First-principles data

Crystal  Space group  Method  Remark  Result
NaGaCr4S8  F-43m  r2SCAN shifted to the HSE06 gap  -  direct absorption at 589 nm 0.00 per μm; efficiency of an ideal solar cell 0.5 μm thick by direct absorption 16.1 %
BaCu4Ga6  P-6m2  r²SCAN  metallic, and in good metals electrons carry most of the heat  bulk over shear modulus 1.99; longitudinal sound speed 4.31 km/s; transverse sound speed 2.37 km/s; mean sound speed 2.64 km/s; Debye temperature 307 K; minimum lattice thermal conductivity 0.77 W/(m K)